Simulation summary

[DFT (r2SCAN)] CuScS2 in Pnma: electron density of states mass = 2.2 m_e, effective density of conduction states at 300 K = 8.3e+19 per cm³, distance to the next conduction band = 0.00 eV, hole mass = 0.92 m_e, hole density of states mass = 0.95 m_e, effective density of valence states at 300 K = 2.3e+19 per cm³
[r²SCAN+U] 8H-Ba2CrTaO6: field gradient Vzz (Cr) = -0.99 ×10²¹ V/m², field gradient's asymmetry (Cr) = 0.01, quadrupole coupling size (Cr) = 3.58 MHz, highest NQR line (Cr) = 1.79 MHz, field gradient Vzz (Ta) = 4.33 ×10²¹ V/m², field gradient's asymmetry (Ta) = 0.01
[DFT (r2SCAN)] Nb5Pd4Au in P4/mmm: interband ε2 (0.5 eV) = 72, interband ε2 (0.75 eV) = 57, interband ε2 (1 eV) = 48, interband ε2 (1.25 eV) = 44, interband ε2 (1.5 eV) = 36, interband ε2 (2 eV) = 20
[DFT (r2SCAN)] W4Mo4Cr in Fmmm: field gradient Vzz (Mo) = 0.49 ×10²¹ V/m², field gradient's asymmetry (Mo) = 0.56, quadrupole coupling size (Mo) = 0.260 MHz, highest NQR line (Mo) = 0.074 MHz, field gradient Vzz (Cr) = 0.25 ×10²¹ V/m², field gradient's asymmetry (Cr) = 0.91